Calculated properties

According to HSE06, Mg2HgZnTe2S2 [Fmm2] (remark: doubtful: it includes the strain energy of another functional's geometry) has a Mg2HgZnS4–Mg2HgZnTe4 mixing energy (I-42m endmembers as reference) of 42.94 meV per atom.